Crystal & Symmetry & Case & Functional & Remark & Result \\
\hline
amorphous In-Zn oxide (In:Zn = 5:1) & - & O atom (neighbours In at 2.17 Å (which has 6 O), In at 2.19 Å (5 O), In at 2.25 Å (5 O), In at 2.41 Å (6 O); 1.79 Å from the defect) at an O vacancy (charge +2; the missing O was bonded to 4 In; nearest metals In at 2.1 Å, In at 2.2 Å, In at 2.3 Å, In at 2.3 Å and In at 3.4 Å) & r2SCAN with a full core hole & such values missed their lab check; a learned potential made the glass; includes a lasting rearrangement of the glass & O K-edge absorption onset shift relative to the same atom without the defect 0.21 eV; centre-of-gravity shift of the O K-edge absorption spectrum with respect to the same atom in the defect-free cell -0.52 eV \\
hydroxylated (-111)-oriented monoclinic HfO2 surface with 2.3 × 10¹⁴ terminal and 2.3 × 10¹⁴ bridging OH per cm² & - & band of the bend of OH bonded to two Hf (the 6th highest in wavenumber of 7 such; 2 modes per cell) at the reacting site before the step O-H* + O-Hf(OH)3* → (O)2Hf(OH)2* + H2O (earlier: HfCl4 binds at O-H and loses Cl as HCl, then H2O replaces the grafted group's Cl with OH, releasing HCl (three times)), 1.3 nm² surface cell & rev-vdW-DF2 & such values missed their lab check in r2SCAN+rVV10 & ω_harm (intensity-weighted mean) 623 cm-1 \\
tetragonal Ti2N & P4_2/mnm, No. 136 & vacancy-mediated migration of chromium, substitutional on the Ti site, paired with V_Ti & RPBE on r2SCAN geometries & - & magnetic moment of Cr in the lowest-energy state 1.19 Bohr magnetons \\
SiHCl3* dissociation to SiCl3* and H* on N(CH3)2-precovered (3.7 nm⁻²), Si-terminated C54-TiSi2(111) & - & supercell area of 1.36 nm² & rev-vdW-DF2 & this method missed its lab check on clean surfaces' barriers; the barrier may be too high, as the path starts above the reactants' lowest state; the layer rearranges into a higher form than its reference, and a lower one may exist; DFT didn't follow the whole path & intrinsic activation energy of the surface step, from the adsorbed reactant 1.11 eV; apparent activation energy relative to the gas-phase reactant 0.72 eV \\
bixbyite In2O3 & Ia-3, No. 206 & indium-site zinc complexed with the indium vacancy, In sites with 6 O ligands, mean bond length 2.18 Å, and 6 O ligands, mean bond length 2.19 Å, net spin moment 4 μB when the charge is +2 and 3 μB when it is +1 & DD-r2SCAN & the same atoms are lower as another defect; the spin is unsure; such barriers missed their lab check, and real ones can be far lower & Marcus electron-capture barrier, q = +2 0.46 eV \\
H2/Mo(110) with 2.3 acac nm⁻² preadsorbed & - & 1.75 nm² cell, acac: acetylacetonate & r2SCAN+rVV10//rev-vdW-DF2 & the same calculation in rev-vdW-DF2 missed its lab check on clean surfaces; it may split as it lands; the layer has a lower arrangement that the search missed; the clean surface's cell may differ in width & change in adsorption energy relative to the clean surface (positive = weaker binding) -0.11 eV \\
substitutional Sc at the Ni site 5.0 Å below the Ni/Si-terminated NiSi(010) surface & - & axis convention b < a < c & rev-vdW-DF2 & this method missed its lab check on pure metals & Sc-on-Ni substitutional formation energy E_form with chemical potentials from the elemental solids (Ni ferromagnetic) 1.90 eV \\
splitting of surface-bound AlH(CH3)2 into adsorbed Al(CH3)2 and one hydrogen adatom on the aluminum-terminated (110) face of Al3Ta precovered with 8.6 chlorine atoms per square nanometer & - & supercell area of 1.4 nm² & optB88-vdW//rev-vdW-DF2 & the same calculation in rev-vdW-DF2 missed its lab check on clean surfaces' barriers; the surface itself rearranges; the layer rearranges into a lower form than its reference; the layer has a lower arrangement that the search missed; counts from the reactant's rearranged layer; may include a further rebuilding of the surface; the barrier may be too low, as DFT didn't follow the whole path & intrinsic activation energy of the surface step, from the adsorbed reactant 0.11 eV \\
non-crystalline Ga-Zn oxide of metal composition Ga:Zn = 1:2 & - & Zn atom (bonded to 4 O; 3.91 Å from the defect) at an O vacancy holding one H (charge +1; as H on metal; the missing O was bonded to 4 Zn; nearest metals Zn at 1.7 Å, Zn at 2.0 Å, Zn at 2.2 Å, Zn at 2.7 Å and Zn at 3.2 Å) & DFT-r2SCAN & not checked against measurements; a learned potential made the glass; without the cell's charged background, about 0.2 eV higher per unit of positive charge; with the core hole its sign may differ & initial-state Zn 1s core-level binding energy shift relative to the Zn average in the defect-free film 0.06 eV; change in the atom's initial-state Zn 1s binding energy on introducing the defect -0.03 eV \\
galena (PbS) & Fm-3m & Sc on Pb's site & DD-RSH-CAM & a further charge may be stable; this method missed its lab check & highest stable charge q 1 e; lowest stable charge state 0.00 e \\
interstitial H in non-crystalline In-Y oxide of metal ratio In:Y = 5:1 & - & site average & HISS + transition-state theory with r2SCAN prefactors & a learned potential made the glass; not checked against measurements; only 4 of 12 sites gave a value; a larger cell would probably lower r2SCAN's barrier at some sites & base-10 logarithm of the transition-state-theory rate (per second) for metal-bound H to hydroxyl conversion over the lowest barrier, q = -1, 100 °C -2.1; base-10 logarithm of the transition-state-theory rate (per second) for metal-bound H to hydroxyl conversion over the lowest barrier, q = -1, 250 °C 2.3; base-10 logarithm of the transition-state-theory rate (per second) for metal-bound H to hydroxyl conversion over the lowest barrier, q = -1, 400 °C 4.8 \\
amorphous InGaZnO4 capped with amorphous Al2O3 & - & Al atom (bonded to 1 F at 1.76 Å and 4 O at 1.78 to 2.03 Å; bonded to the added F; 0.7 Å into the amorphous Al2O3 from the interface) at an O vacancy with added H and F (charge +2; 0.6 Å into the amorphous InGaZnO4 from the interface) in a stack & DFT-HSE06 & one small model of the interface; includes a wider rearrangement of the stack; an unsure alignment & ground-state IAO charge of Al 1.32 e \\
gaseous BH(OH)2 & - & name: dihydroxyborane & binary-encounter-Bethe (BEB) theory on G0W0 levels//ωB97X-D3(BJ) & not checked against measurements & Maxwellian-averaged ionization rate coefficient at an electron temperature of 2 eV 4.4e-17 m³/s; Maxwellian-averaged ionization rate coefficient at an electron temperature of 3 eV 5.5e-16 m³/s; Maxwellian-averaged ionization rate coefficient at an electron temperature of 5 eV 4.9e-15 m³/s; Maxwellian-averaged ionization rate coefficient at an electron temperature of 10 eV 3.2e-14 m³/s \\
cubic W & Im-3m, No. 229 & step along [0-11] (that of faces tilted towards (100)) on the (211) surface, obtained from the unreconstructed stepped (833) surface with single-layer steps and 10.0 Å terraces & LDA on rescaled PBEsol geometries & the same calculation in r2SCAN+rVV10 missed its lab check; depends on the convention for the terraces' area, here their perpendicular projection & formation energy per step-edge period 659 meV; step energy per unit length 148.4 meV/Å \\
dissociation of [Ce(NO3)(H2O)8]³⁺ in water into [Ce(NO3)(OH)(H2O)6]²⁺, H2O and H⁺ & - & ligand, in any protonation state: nitrate & r2SCAN-D4/SMD//B3LYP-D4 with no outer waters and a literature proton hydration energy & the same calculation in ωB97M-V/SMD missed its lab check; the method's mean absolute error on like measurements is 4.0 log units & negative base-10 logarithm of the acid dissociation constant at 25 °C -11.4 \\
180° domain boundary on (11-20) in wurtzite Al0.667Mg0.167Zr0.167N & - & armchair inversion domain boundary, single random configuration of 240 sites & r2SCAN+rVV10 & - & single-domain lattice constant a 3.244 Å; single-domain lattice parameter c 5.033 Å \\